Simulation summary

At the HSE06 on r²SCAN geometries level, a Zn atom (neighbours O at 1.94, 1.95 and 1.98 Å; nearest metal Ga at 3.01 Å; 1.77 Å from the defect) at an O vacancy (charge +1; the missing O was bonded to 2 Ga and 1 Zn; nearest metals Ga at 1.6 Å, Zn at 1.8 Å, Ga at 3.1 Å, Zn at 3.3 Å and Ga at 3.5 Å) in amorphous Ga-Zn-O with Ga:Zn = 2:1 (remark: not checked against measurements; a learned potential made the glass; the isotropic part lacks core polarization; this form is never the stable one in HSE06) shows an isotropic ⁶⁷Zn hyperfine coupling of 183 MHz, a principal ⁶⁷Zn hyperfine value (smallest in size) of 175 MHz, a principal ⁶⁷Zn hyperfine value (middle in size) of 177 MHz and a principal ⁶⁷Zn hyperfine value (largest in size) of 195 MHz.